Computed values

Compound, Space group, Theory, Remark, Result
Y2PtPd, Fm-3m, PET-MAD-S 1.6 (machine-learned potential), -, GH 29.95 GPa; modulus of elasticity (Hill average) 80.24 GPa; elastic tensor component C11 124.0 GPa; elastic tensor component C12 63.18 GPa; elastic tensor component C44 29.65 GPa; ν (Hill average) 0.340
MgHfAsP, P2/m, PET-OMat-S (machine-learned potential), -, GH 48.50 GPa; modulus of elasticity (Hill average) 121.8 GPa; ω_max(Γ) of the simulation cell 291.7 cm⁻¹; ΔH_mix relative to MgHfAs2 (R-3m) and MgHfP2 (R-3m) 11.32 meV per atom; ν (Hill average) 0.256; longitudinal wave velocity of the polycrystalline aggregate 4.787 km/s
RbSnAlF6, P1, DFT (PBEsol), -, "GH 12.53 GPa; modulus of elasticity (Hill average) 31.27 GPa; ν (Hill average) 0.248; longitudinal wave velocity of the polycrystalline aggregate 3.058 km/s; speed of sound (shear waves, polycrystal) 1.771 km/s"
BaSrMgTeO6, Cm, SevenNet-0 (machine-learned potential), doubtful: the cell is unstable against strain in DFT, "GH 64.34 GPa; modulus of elasticity (Hill average) 163.0 GPa; ν (Hill average) 0.267; longitudinal wave velocity of the polycrystalline aggregate 5.889 km/s; speed of sound (shear waves, polycrystal) 3.321 km/s; Debye temperature (elastic) 462.4 K"
CaO2, C2/c, DFT (PBEsol), -, "GH 46.77 GPa; modulus of elasticity (Hill average) 121.1 GPa; ω_max(Γ) of the simulation cell 886.2 cm⁻¹; ν (Hill average) 0.295; longitudinal wave velocity of the polycrystalline aggregate 7.088 km/s; speed of sound (shear waves, polycrystal) 3.822 km/s"
Rb4ZnP2, R-3m, MACE-MPA-0 (machine-learned potential), -, GH 6.38 GPa; modulus of elasticity (Hill average) 16.81 GPa; elastic tensor component C11 25.58 GPa; elastic tensor component C12 10.73 GPa; elastic tensor component C13 7.46 GPa; elastic tensor component C33 36.63 GPa
La2PbSnO6, R-3, PET-OMAD-S (machine-learned potential), -, GH 31.12 GPa; modulus of elasticity (Hill average) 84.03 GPa; elastic tensor component C11 169.1 GPa; elastic tensor component C12 101.2 GPa; elastic tensor component C13 59.01 GPa; elastic tensor component C33 107.4 GPa
CaCd3F4Cl4, Pm, HSE06+D3(BJ), -, GH 13.70 GPa; modulus of elasticity (Hill average) 35.76 GPa; ω_max(Γ) of the simulation cell 368.8 cm⁻¹; ΔH_mix relative to CdFCl (R-3m) and CaFCl (R-3m) -4.058 meV per atom; ν (Hill average) 0.305
ordered CaZn0.75Cd0.25Si, Imm2, PET-MAD-S 1.6 (machine-learned potential), -, "GH 42.95 GPa; modulus of elasticity (Hill average) 102.5 GPa; ω_max(Γ) of the simulation cell 334.7 cm⁻¹; ν (Hill average) 0.194; longitudinal wave velocity of the polycrystalline aggregate 5.537 km/s; speed of sound (shear waves, polycrystal) 3.414 km/s"
Zr3MoSi2, Cmmm, PET-OMAD-S (machine-learned potential), -, "GH 46.42 GPa; modulus of elasticity (Hill average) 125.2 GPa; ν (Hill average) 0.349; longitudinal wave velocity of the polycrystalline aggregate 5.457 km/s; speed of sound (shear waves, polycrystal) 2.629 km/s; Debye temperature (elastic) 338.6 K"
VNbCSn, P-6m2, PET-MAD-S 1.6 (machine-learned potential), -, GH 78.43 GPa; modulus of elasticity (Hill average) 197.6 GPa; elastic tensor component C11 222.3 GPa; elastic tensor component C12 77.30 GPa; elastic tensor component C13 95.68 GPa; elastic tensor component C33 259.1 GPa
In5Al2As7, R3m, PET-OMat-S (machine-learned potential), -, GH 28.39 GPa; modulus of elasticity (Hill average) 72.23 GPa; elastic tensor component C11 95.17 GPa; elastic tensor component C12 33.78 GPa; elastic tensor component C13 28.31 GPa; elastic tensor component C33 103.9 GPa
Pt3Ag2Cu, P-3m1, PET-OMAD-S (machine-learned potential), -, GH 59.54 GPa; modulus of elasticity (Hill average) 161.5 GPa; elastic tensor component C11 331.8 GPa; elastic tensor component C12 145.8 GPa; elastic tensor component C13 119.5 GPa; elastic tensor component C33 267.7 GPa
Tl2PbGeBr6, R3, SevenNet-l3i5 (machine-learned potential), -, GH 2.78 GPa; modulus of elasticity (Hill average) 7.20 GPa; elastic tensor component C11 11.22 GPa; elastic tensor component C12 6.37 GPa; elastic tensor component C13 3.71 GPa; elastic tensor component C33 6.38 GPa
LuWO4, Cmmm, r2SCAN meta-GGA, -, "GH 83.02 GPa; modulus of elasticity (Hill average) 219.7 GPa; ν (Hill average) 0.323; longitudinal wave velocity of the polycrystalline aggregate 5.830 km/s; speed of sound (shear waves, polycrystal) 2.982 km/s; Debye temperature (elastic) 428.2 K"
Zr2NiAs4, P-4m2, PET-OMat-S (machine-learned potential), -, GH 50.75 GPa; modulus of elasticity (Hill average) 133.0 GPa; elastic tensor component C11 177.5 GPa; elastic tensor component C12 83.94 GPa; elastic tensor component C13 97.60 GPa; elastic tensor component C33 141.4 GPa